Simulation summary

compound  symmetry  case  method  result
orthorhombic NbPdSi  Pnma  uniaxial ε_[100] = +2%, ε_⊥ = 0  WC  density of states within about 0.4 eV of the Fermi level 0.569 states/eV per atom
Au2CuBi  P4/mmm  -  PET-MAD-S 1.6 (machine-learned potential)  volume 19.2 Å³ per atom
cubic ordered Fe2CoSn0.25Ge0.75  P-43m  -  SevenNet-l3i5 (machine-learned potential)  volume 12.2 Å³ per atom
3R-Se2Ta  -  under an applied pressure of 8 GPa  rVV10  density of states within about 0.2 eV of the Fermi level 0.788 states/eV per atom; mean Fermi velocity 2.873 10⁵ m/s